Computed values

Q: What does r2SCAN+D3(BJ)-ATM give for a neutral O vacancy (3-fold site) in ScHf2NbO8 [No. 82] (24-atom cell)?
A: The net spin moment of the cell is 0.000 μB and the largest spin moment on one atom is 0.528 μB.

Q: What does r2SCAN+rVV10 give for a Sc atom occupying a Cu lattice site (site 2 of 2) in Cu3Nb2O8 [No. 2] (16.7% Sc) (remark: not the ground state)?
A: The net spin moment of the cell is 4 μB and the largest spin moment on one atom is 0.664 μB.

Q: What does LDA give for a Ga atom occupying a Si lattice site in full-Heusler MnCo2Si (1 in 8) (remark: doubtful: the smearing may have much effect on the result)?
A: The net spin moment of the cell is 38.62 μB.

Task: estimate the HLE16 result for Au substituting for Si in orthorhombic ZnSiN2 [Pna21] (1 in 8).
Answer: net spin moment of the cell 3 μB and largest spin moment on one atom 0.606 μB

Q: What does PBEsol give for a neutral Mg vacancy (site 3 of 3) in Mg2ZnO3 [No. 65] (48-atom cell) (remark: doubtful)?
A: The net spin moment of the cell is 0.107 μB and the largest spin moment on one atom is 0.010 μB.

Task: estimate the r2SCAN result for a neutral Sb-on-Sc antisite in Sc2CrSbO8 [Cmmm] (24-atom cell).
Answer: net spin moment of the cell 4 μB and largest spin moment on one atom 1.832 μB

Task: estimate the DD-RSH-CAM result for Hg substituting for In (site 1 of 4) in In4GaAl2N7 [Cm] (1 in 8) (remark: doubtful).
Answer: net spin moment of the cell 1 μB and largest spin moment on one atom 0.282 μB

Task: estimate the RS-DDH result for neutral antisite Se on the Bi sublattice in MnBi2Se4 [No. 141] (28-atom cell) (remark: doubtful).
Answer: net spin moment of the cell 1 μB

Q: What does DD-PBE0 give for a P atom occupying a Se lattice site in K2SnSeTe [No. 2] (1 in 6) (remark: doubtful)?
A: The net spin moment of the cell is 0.000 μB and the largest spin moment on one atom is 0.000 μB.

Q: What does r2SCAN+D3(BJ) give for a neutral Cu vacancy in CsCuBr3 [No. 20] (40-atom cell) (remark: doubtful)?
A: The net spin moment of the cell is 1 μB.

Q: What does r2SCAN+rVV10 give for a neutral F vacancy in NaSrCuF6 [P312] (27-atom cell)?
A: The net spin moment of the cell is 5 μB and the largest spin moment on one atom is 1.240 μB.

Task: estimate the PBEsol result for neutral Li at an interstitial site in TlFeF6 [No. 148] (32-atom cell).
Answer: net spin moment of the cell 19.05 μB and largest spin moment on one atom 3.781 μB

Q: What does PBEsol give for Mn substituting for Hf in Hf2NiAl3 [R-3m] (1 in 8) (remark: doubtful)?
A: The net spin moment of the cell is 1.926 μB and the largest spin moment on one atom is 2.675 μB.

Task: estimate the r2SCAN+rVV10 result for a P atom occupying a Se lattice site (site 4 of 4) in Ga3Se2S [No. 156] (1 in 12) (remark: doubtful).
Answer: net spin moment of the cell 0.125 μB and largest spin moment on one atom 0.038 μB

Q: What does MGGAC give for a Ra atom occupying a K lattice site (site 3 of 3) in K2SO3 [No. 164] (1 in 12)?
A: The net spin moment of the cell is 1.001 μB and the largest spin moment on one atom is 0.107 μB.

Task: estimate the HSE12 result for a Ga atom occupying a Cd lattice site (site 2 of 4) in Cd4Zn2S3Te3 [No. 156] (1 in 12) (remark: doubtful).
Answer: net spin moment of the cell 0.500 μB and largest spin moment on one atom 0.163 μB

Q: What does r2SCAN give for an In atom occupying a Zn lattice site in Ba3Zn2P4 [No. 12] (1 in 8) (remark: doubtful)?
A: The net spin moment of the cell is 0.330 μB and the largest spin moment on one atom is 0.015 μB.

Q: What does TM give for a F atom occupying an O lattice site (site 1 of 3) in Ruddlesden–Popper K2SrTa2O7 (1 in 14) (remark: doubtful)?
A: The net spin moment of the cell is 0.250 μB and the largest spin moment on one atom is 0.052 μB.

Task: estimate the WC result for a neutral Cu vacancy in haydeeite (MgH6Cu3O6Cl2) (36-atom cell) (remark: doubtful: the moment doesn't fit the electron count, so bands are partly filled on this k-mesh).
Answer: net spin moment of the cell 0.893 μB and largest spin moment on one atom 0.579 μB

Task: estimate the PBEsol result for a P atom occupying a Mg lattice site in CaTi2O4-type MgAl2O4 (25% P).
Answer: net spin moment of the cell 1 μB and largest spin moment on one atom 0.259 μB

Q: What does PBEsol give for a Mn atom occupying a Si lattice site in K2NiF4-type Ca2SiO4 [No. 139] (1 in 5)?
A: The net spin moment of the cell is 3 μB and the largest spin moment on one atom is 2.368 μB.

Q: What does PBEsol give for a neutral Ca vacancy (site 2 of 2) in SrCa4S5 [C2/m] (30-atom cell) (remark: doubtful: the moment doesn't fit the electron count, so bands are partly filled on this k-mesh)?
A: The net spin moment of the cell is 0.779 μB and the largest spin moment on one atom is 0.120 μB.

Q: What does PBEsol give for a Ga atom occupying a Cd lattice site in wurtz-stannite Ag2CdSiS4 (1 in 4) (remark: doubtful: the moment doesn't fit the electron count, so bands are partly filled on this k-mesh)?
A: The net spin moment of the cell is 0.779 μB and the largest spin moment on one atom is 0.168 μB.

Task: estimate the r2SCAN+rVV10 result for a P atom occupying a Te lattice site (site 2 of 2) in WMo2Se2Te4 [No. 187] (1 in 16) (remark: doubtful: the moment doesn't fit the electron count, so bands are partly filled on this k-mesh).
Answer: net spin moment of the cell 0.625 μB and largest spin moment on one atom 0.113 μB

Task: estimate the vdW-DF-cx result for a neutral B vacancy in CuB2SnO6 [No. 2] (30-atom cell).
Answer: net spin moment of the cell 2 μB and largest spin moment on one atom 0.768 μB

Q: What does r2SCAN give for a neutral O vacancy (site 3 of 8) in Ti3SiO8 [No. 8] (36-atom cell)?
A: The net spin moment of the cell is 2 μB and the largest spin moment on one atom is 0.570 μB.

Q: What does PBEsol give for neutral antisite Hf on the Al sublattice (site 2 of 2) in Sr3Al2Hf3O12 [No. 146] (40-atom cell) (remark: doubtful)?
A: The net spin moment of the cell is 0.467 μB and the largest spin moment on one atom is 0.044 μB.

Task: estimate the r2SCAN result for a neutral Al vacancy (site 2 of 5) in ordered In0.125Ga0.25Al0.625As [No. 8] (32-atom cell) (remark: doubtful: the moment doesn't fit the electron count, so bands are partly filled on this k-mesh).
Answer: net spin moment of the cell 1.111 μB and largest spin moment on one atom 0.323 μB

Task: estimate the r2SCAN result for a neutral Pt vacancy (site 1 of 4) in Mn2Pt9Pd [No. 123] (48-atom cell) (remark: doubtful).
Answer: net spin moment of the cell 40.19 μB

Task: estimate the mBEEF result for a Mn atom occupying a Cr lattice site in Ti2CrIr [No. 123] (12.5% Mn) (remark: doubtful).
Answer: net spin moment of the cell 5.579 μB

Q: What does GAM give for a Zn atom occupying an Al lattice site (site 2 of 2) in ScAl2B3N6 [No. 8] (1 in 6)?
A: The net spin moment of the cell is 0.999 μB and the largest spin moment on one atom is 0.188 μB.

Q: What does PBEsol give for Cd substituting for Tl (9-fold site) in GdTl9Te6 [I4/m] (1 in 18) (remark: doubtful)?
A: The net spin moment of the cell is 14 μB and the largest spin moment on one atom is 6.922 μB.